Simulation summary

(11-20) Mg2LaAu4Zn surface in #166, t_film = 4.5 Å / PET-OMAD-S (machine-learned potential) / surface energy per unit area: 0.86 J/m²
(0 1 0) SrTlO2Br surface in #11, t_film = 6.5 Å / PBEsol / surface energy per unit area: 0.40 J/m²
(1 1 0) TiNi2Ga surface in #123, t_film = 4.3 Å / HSE06 (remark: doubtful: it includes the strain energy of another functional's geometry) / surface energy per unit area: 1.40 J/m²
(1 0 0) Sc5AsTe5 surface in #12, t_film = 18.1 Å / PET-OMat-S (machine-learned potential) / surface energy per unit area: 0.83 J/m²
(10-10) K2Mg2Si2O7 surface in #162, t_film = 13.2 Å / SOGGA (remark: doubtful: it includes the strain energy of another functional's geometry) / surface energy per unit area: 0.78 J/m²
(0 1 0) LaY2ScO6 surface in #8, t_film = 5.6 Å / PBEsol / surface energy per unit area: 1.25 J/m²
(1 0 0) SrS3 surface in #113, t_film = 13.3 Å / mBEEF (remark: doubtful: it includes the strain energy of another functional's geometry) / surface energy per unit area: 0.32 J/m²
(1 1 0) Co2Pd3Ni4 surface in #12, t_film = 10.2 Å / HSE12 (remark: doubtful: it includes the strain energy of another functional's geometry) / surface energy per unit area: 1.32 J/m²
Pb2CdSe3 in P-3m1, (10-10) surface, 14.6 Å film / LDA (remark: doubtful: it includes the strain energy of another functional's geometry) / surface energy per unit area: 0.53 J/m²
(10-10) CaAuAl surface in #189, t_film = 18.5 Å / HSE06 (remark: doubtful: it includes the strain energy of another functional's geometry) / surface energy per unit area: 0.85 J/m²
(1 1 0) CoNiAs surface in #216, t_film = 7.6 Å / LDA (remark: doubtful: it includes the strain energy of another functional's geometry) / surface energy per unit area: 1.75 J/m²
(0 1 0) TiVO4 surface in #44, t_film = 5.6 Å / PBEsol+SOC / surface energy per unit area: 0.65 J/m²
SrFe2NAs in Cmcm, (100) surface, 7.7 Å film / PET-OMat-S (machine-learned potential) / surface energy per unit area: 1.14 J/m²
(1 1 0) Pt surface in #139, t_film = 11.9 Å / HSE06 (remark: doubtful: it includes the strain energy of another functional's geometry) / surface energy per unit area: 1.48 J/m² [experiment: Pt (phase not stated): mean surface energy = 2.28 J/m² (at melting point)]
(11-20) ordered Mg0.25Cd0.75Se0.25Te0.75 surface in #156, t_film = 4.5 Å / SevenNet-0 (machine-learned potential) / surface energy per unit area: 0.16 J/m²
(10-10) SrTe surface in #194, t_film = 11.9 Å / HSE06 / surface energy per unit area: 0.46 J/m²
(11-20) HfNb2VN4 surface in #156, t_film = 4.4 Å / PET-OMat-S (machine-learned potential) / surface energy per unit area: 2.02 J/m²
(1 0 1) RhPd4Zn5 surface in #123, t_film = 8.9 Å / r2SCAN / surface energy per unit area: 1.83 J/m²
YPd2Au8 in C2/m, (100) surface, 7.2 Å film / PBEsol / surface energy per unit area: 1.37 J/m²
(1 1 0) Pd8ZnIn2 surface in #12, t_film = 3.9 Å / r2SCAN+SOC (remark: doubtful: it includes the strain energy of another functional's geometry) / surface energy per unit area: 1.58 J/m²
(1 0 0) Ag3AsS4 surface in #31, t_film = 15.5 Å / BLYP+D3 (remark: doubtful: it includes the strain energy of another functional's geometry) / surface energy per unit area: 0.71 J/m²
(1 1 0) Ga-III surface, t_film = 18.0 Å / HSE06 (remark: doubtful: it includes the strain energy of another functional's geometry) / surface energy per unit area: 0.55 J/m² [experiment: Ga (Cmce): mean surface energy = 0.77 J/m² (293 K)]
(0 0 1) Fe3Ni4 surface in #71, t_film = 8.7 Å / PET-OMat-S (machine-learned potential) / surface energy per unit area: 2.44 J/m²
(1 0 0) Co3Ag2Al surface in #12, t_film = 8.1 Å / EAM (force field) / surface energy per unit area: 1.47 J/m²
ScZn2Ga2 in I4/mmm, (100) surface, 5.9 Å film / WC (remark: doubtful: it includes the strain energy of another functional's geometry) / surface energy per unit area: 1.38 J/m²
Sn3AsTe2 in I4/mmm, (110) surface, 12.1 Å film / r2SCAN / surface energy per unit area: 0.18 J/m²
ZrWMoN2 in Cc, (010) surface, 7.8 Å film / PBEsol / surface energy per unit area: 2.62 J/m²
(0 1 0) CaLaCuTe3 surface in #11, t_film = 8.6 Å / LDA (remark: doubtful: it includes the strain energy of another functional's geometry) / surface energy per unit area: 0.63 J/m²
(1 0 0) Rh2Ge surface in #62, t_film = 10.8 Å / r2SCAN / surface energy per unit area: 1.90 J/m²
Cs2AgFeCl6 in Fm-3m, (110) surface, 7.1 Å film / r2SCAN+rVV10 (remark: not the ground state; doubtful: it includes the strain energy of another functional's geometry) / surface energy per unit area: 0.32 J/m²
AgSnSb in F-43m, (110) surface, 11.9 Å film / LDA (remark: doubtful: it includes the strain energy of another functional's geometry) / surface energy per unit area: 0.62 J/m²
(1 0 0) CaPt2Ga2 surface in #129, t_film = 4.1 Å / r2SCAN / surface energy per unit area: 1.07 J/m²